DFT results

Calculations on a (110)-oriented surface of Nb5As4 (I4/m) with PET-MAD, on a structure that it relaxed and DFT didn't yield a MLIP adsorption energy E_ads of H at the MLIP-relaxed geometry of -0.17 eV.